First-principles data

r²SCAN predicts that PbZnF6 (R-3, no. 148) has a mass density of 5.80 g/cm3, an E_hull (compound itself excluded from the hull) of -32 meV/atom and a cohesive energy per atom of 3.49 eV atom⁻¹.

r²SCAN predicts that Ag2CuPO4 (P1, no. 1) has a mass density of 6.10 g/cm3, an E_hull (compound itself excluded from the hull) of 67 meV/atom and a cohesive energy per atom of 4.30 eV atom⁻¹.